Computed values

According to RPBE, m-Li2O3Zr (ε_biax = +1% in the (001) plane, all other strains zero) (remark: doubtful) has a hole conductivity effective mass (directional harmonic mean) of 1.504 m0.